Computed values

Within DD-PBE0 on HSE06 geometries, the indium–vacancy complex (In<sub>Ga</sub>–V<sub>N</sub>) in gallium nitride (charge 0, spin 1/2, about Cs symmetry, nucleus: Ga with 4 N at 1.93 to 1.95 Å, 3.14 Å from the atom with the most spin) (remark: the isotropic part lacks core polarization) is found to have an isotropic ⁶⁹Ga hyperfine coupling a of 75.6 MHz and an axial ⁶⁹Ga hyperfine coupling b (A∥ = a + 2b) of 4.95 MHz.